r²SCAN predicts that La_W substitutional defect in amorphous WN (mean over sites) (remark: not checked against measurements; a learned potential made the glass) has a substitutional defect formation energy (bulk La and bulk W reservoirs) of -0.89 eV. harmonic transition-state theory on r2SCAN+rVV10//rev-vdW-DF2 gives the decomposition CH3CH2CH3* → CH3CH2CH2* + H* over Ni-terminated δ-Ni2Si(100), indexed with b < a < c (remark: the same calculation in rev-vdW-DF2 missed its lab check on barriers) a log10 of the forward rate constant in s⁻¹ at 200 °C of 4.8, a log10 of the forward rate constant in s⁻¹ at 300 °C of 6.2, a log10 of the forward rate constant in s⁻¹ at 400 °C of 7.2, a log10 of the reverse rate constant in s⁻¹ at 300 °C, per site at unit coverages of 9.2 and a log10 γ at 300 °C, γ = reaction probability per gas-surface collision of -3.8. r2SCAN+rVV10 predicts that polar orthorhombic (Pca21) HfO2 ((011) film at -1% biaxial strain) has a cell volume normalised by the number of cation sites of 32.73 Å³, a d_polar, anion average, referenced to fluorite sites of 0.292 Å and a (σxx + σyy)/2 with z along the plane normal, tensile positive of -4.1 GPa. RPBE predicts that Co substituting for Al at the Σ3 (111)[1-10] symmetric tilt grain boundary in CsCl-type NiAl (one solute atom per 0.57 nm²) (remark: not checked against measurements) has a Rice-Wang embrittlement energy per solute atom, signed negative for embrittlers and positive for cohesion enhancers, solute at its lowest-energy site on either fracture surface of -0.21 eV. PBEsol on r2SCAN geometries predicts that one Cu interstitial in porous carbon-doped oxide (SiCOH) with a methyl-to-Si ratio of 2/3 (mean over cells' lowest sites) (remark: not checked against measurements; the glass is a bond-switching model) has a (+/-) transition level above the valence band of 3.71 eV. rev-vdW-DF2//r2SCAN+rVV10 predicts that the reaction aniline → NHPh* + H* (by N-H scission, opening one of the surface's Si-O bonds) on a-SiO2 (F coverage: 4.1 nm⁻²) (1.45 nm² cell) (remark: r2SCAN+rVV10 missed its lab check on barriers; one patch of a glass that a learned potential made; the slab has a lower form) has an energy barrier with respect to the adsorbed state of 1.24 eV and an ETS relative to the separated reactants of 0.65 eV. BEEF-vdW on rescaled rev-vdW-DF2 geometries gives Al substituting for one Si atom at a depth of 4.5 Å in Si-terminated CoSi2(111) (remark: the same calculation in rev-vdW-DF2 missed its lab check on pure metals; the thin clean slab is slightly more stable with its upper planes slid) an E_f(Al_Si) with respect to solid Al and Si of 0.11 eV and an energy of segregation from the corresponding site 6.1 Å deep to this site (negative if favorable) of 0.01 eV. r²SCAN gives La on Hf's site in a stack of amorphous HfO2 between W(110) electrodes with 6.2 more O per nm² (2.7 Å from the electrode's outer plane at interface 1, at a site bonded to 7 O, 8.8×10¹³ per cm²) (remark: one site in one model) a change in the electrode's Bader electron count caused by the defect of -0.09, a shortest bond distance from the La atom, to a neighboring O of 2.33 Å and a Bader charge of the La atom of 2.09 e. r²SCAN predicts that Ge:Al (Fd-3m, [Al] = 3.4×10²⁰ cm⁻³, 0.781% of Ge sites) (periodic array of neutral dopants, at the undoped r2SCAN lattice, no spin-orbit coupling, conduction band edge taken at L) (remark: not checked against measurements) has an energy of the lowest split conduction-band-edge level in the doped crystal relative to the undoped edge of 0.017 eV, a spectral weight of the lowest sublevel of the split CBM of 75 %, a shift of the second-lowest split CBM level upon doping of 0.089 eV and a Bloch spectral weight of the next-to-lowest level of the split CB edge of 19 %. rev-vdW-DF2 predicts that Ir(cyclo[C(CH2)CHCHCHCH]) adsorbed on Ir(111) (remark: this method missed its lab check) has an energy of formation from Ir(s), CH4(g) and H2(g) of 5.86 eV. LAK on r2SCAN geometries predicts that an O atom (bonded to 2 In and 1 Ga at 1.85 to 2.16 Å) in amorphous phase of InGaZnO4 (3 K/ps quench) (defect-free, quenched sample 2) (remark: such values missed their lab check; a learned potential made the glass) has a ¹⁷O quadrupolar coupling constant C_Q of -3.61 MHz. r2SCAN+rVV10 gives HfCl4 adsorbed on amorphous TiO2 surface bearing 4.1 OH groups per nm² (1.46 nm² cell) (remark: not checked against measurements; one patch of a glass that a learned potential made) an E_ads of the molecule (negative = bound) of -2.11 eV.